Crystal & Space group & System & Theory & Remark & log10 c$_{eq}$ (per lattice site) at 400 °C, stoichiometric composition & log10 c$_{eq}$ (per lattice site) at 400 °C, Lu-rich by 0.2 at.% & log10 c$_{eq}$ (per lattice site) at 400 °C, Si-rich by 0.2 at.% \\
\hline
LuSi (lutetium monosilicide) & Cmcm, no. 63 & Lu self-interstitial, in an interstitial hole (non-split), lowest formation energy among the sites found & r2SCAN + dilute-defect thermodynamics with r2SCAN vibrations & not checked against measurements & -47.6 & -34.8 & -56.1 \\